Calculated properties

We ran r2SCAN on a Cu/InAlP2(001) Schottky junction and found that its interfacial energy is 1.07 J m⁻².